Within r2SCAN+rVV10, monoclinic (P21/c) HfO2 with La on 6.25% of the cation sites and compensating vacancies on 1.56% of the O sites (clamped to the polar phase's (111) plane at +2% biaxial strain, in its own lowest orientation, one quasi-random Hf30La2O63 cell) is found to have a mean Bader charge of La of 2.13 e, a mean Bader charge of Hf of 2.71 e and a mean Bader charge of O of -1.36 e.
Within transition-state theory on ωB97M(2)//PBE0-D3(BJ), the gas-phase reaction Ge(NEt2)4 → Ge(NHEt)(NEt2)3 + C2H4 (remark: not checked against measurements) is found to have a log10 of the high-pressure rate constant in s⁻¹ (200 °C) of -17.0, a log10 of the high-pressure rate constant in s⁻¹ (300 °C) of -11.7 and a log10 of the high-pressure rate constant in s⁻¹ (400 °C) of -8.0.
Within harmonic transition-state theory on optB88-vdW//rev-vdW-DF2, decomposition of adsorbed CH₃CO to adsorbed CH₃ and adsorbed CO on the Ru(0001) surface (remark: the same calculation in rev-vdW-DF2 missed its lab check on barriers) is found to have a log10 of the forward rate constant in s⁻¹ (200 °C) of 2.7, a log10 of the forward rate constant in s⁻¹ (300 °C) of 4.4, a log10 of the forward rate constant in s⁻¹ (400 °C) of 5.6 and a log10 of the backward rate constant in s⁻¹ (300 °C, per site at unit coverages) of -1.8.
Within r2SCAN with HSE06 band edges, a Mo substitutional on Ge (Mo_Ge) in argutite (GeO₂) is found to have a highest stable charge of 2 e and a lowest stable charge of 0.00 e.
Within PBEsol, hexagonal Co in P6₃/mmc (relaxed [21̄1̄0] tensile loading at a fixed hydrostatic pressure of 8 GPa, with the pressurized crystal as the stress and strain reference) is found to have a volume change (at 1% tensile strain) of 0.4 %, a volume change (at 2.5% tensile strain) of 1.0 %, a volume change (at 5% tensile strain) of 1.8 %, a volume change (at 6.2% tensile strain) of 2.1 %, a volume change (at 7.5% tensile strain) of 2.4 % and a volume change (at 8.4% tensile strain) of 2.6 %.
the a fault with a vector of about [0.44 -0.38 0.5], which began as the Al-rich antiphase boundary on (2 1 0) with displacement vector 1/2[1 -1 1] in CsCl-type RhAl was studied in PBEsol (remark: not checked against measurements; it slid to another displacement vector as it relaxed), where its antiphase boundary energy (at the chemical potential of elemental Al) equals 0.684 J/m².
Within r2SCAN with HSE06 band edges + a hydrogenic model with r2SCAN's band mass, a Sn substitutional on In (Sn_In) in bixbyite In₂O₃ in Ia3̄ (Wyckoff site 8a, coordination number 6 with O ligands, mean distance 2.18 Å, optimal growth conditions for this dopant, elemental-referenced chemical potentials 0 eV (Sn) and -0.42 eV (In)) (remark: not checked against measurements) is found to have a formation energy with Fermi level at valence band top (charge 0) of -0.52 eV.
the reaction Co(iPr-amd)* → Co(CH3CH(CH2)NC(CH3)NCH(CH3)CH3)* + H* on Co/Si-terminated CoSi(100) (iPr-amd: N,N'-diisopropylacetamidinate) was studied in RPBE//rev-vdW-DF2 (remark: this method puts whole depositions too far uphill), where its reaction energy (each species adsorbed separately) equals 0.12 eV.
MoF6 adsorbed on a full inhibitor layer of 3-hexyne (bound by hexyne → C6H9* + ½ H2; 3.4 per nm²), less one molecule per cell, on bare W(110) (1.48 nm² cell, gas at 10 Pa) was studied in transition-state theory on r2SCAN+rVV10 (remark: not checked against measurements; with estimated vibrations), where its log10 of the equilibrium fractional coverage by the intact molecule, ignoring reactions (400 °C) equals 0.0.
rutile-type TiO₂ with 1 substitutional Sr on the Ti sublattice and 1 vacancy on the O sublattice per 8-formula-unit cell (stress-free Cm structure, most stable atomic arrangement found, ideal rutile cell setting (a ≤ b)) was studied in LDA (remark: not checked against measurements; its symmetry isn't settled), where its lattice constant a equals 4.878 Å, its lattice constant b equals 4.878 Å, its lattice constant c equals 2.970 Å, its volume per formula unit equals 34.81 Å³ and its largest deviation of a cell angle from 90° equals 9.8 degrees.
Within PBE0-D3(BJ), the gas-phase reaction IrCp(CO)(thf) → IrCp(CO) + THF (thf: tetrahydrofuran) is found to have a Ir-O distance to the leaving ligand in the reactant of 2.136 Å, a total Wiberg-Mayer bond order to the leaving ligand of 0.29, a relaxed force constant of the bond that breaks of 140 N/m, a Bader charge on the leaving ligand in the reactant of 0.10 e and an electronic dissociation energy to unrelaxed fragments of 133 kJ/mol.
one Ne atom on free-standing monolayer h-BN with a four-atom hole (one N and its three neighbours) whose 6 rim atoms are replaced by O (at the transition state for passing through) was studied in r2SCAN+rVV10 (remark: within the noise), where its imaginary wavenumber along the path with the sheet held still equals 95 cm-1.
A Zn atom (bonded to 4 O at 1.92 to 2.00 Å) in InGaZnO₄ in the amorphous state (quenched sample no. 1, free of defects) was studied in HSE06 on r2SCAN geometries (remark: such values missed their lab check; a learned potential made the glass), where its quadrupole coupling C_Q of ⁶⁷Zn equals 30.1 MHz.
Within r2SCAN with HSE06 band edges, interstitial Al (Alᵢ) in LiNbO3-type TaLiO₃ (remark: a lower state may be missing; the guest may have taken a host atom's site; a further charge may be stable) is found to have a highest stable charge of 3 e.
the surface reaction C₂H₂_ads → CHC_ads + H_ads on Mo(110) with 10.7 × 10¹⁴ cm⁻² of preadsorbed O (surface cell area 1.12 nm²) was studied in harmonic transition-state theory on rev-vdW-DF2 (remark: this method missed its lab check on clean surfaces' barriers; the layer has a lower arrangement that the search missed; the layer rearranges into a higher form than its reference, and a lower one may exist), where its log10 of the forward rate constant in s⁻¹ (200 °C) equals -1.4, its log10 of the forward rate constant in s⁻¹ (300 °C) equals 1.2 and its log10 of the forward rate constant in s⁻¹ (400 °C) equals 3.0.
gaseous HC3N⁺ (doublet, cation of: cyanoacetylene) was studied in ωB97X-D3(BJ), where its zero-point energy equals 0.714 eV, its lowest harmonic wavenumber equals 206 cm-1 and its highest harmonic wavenumber equals 3340 cm-1.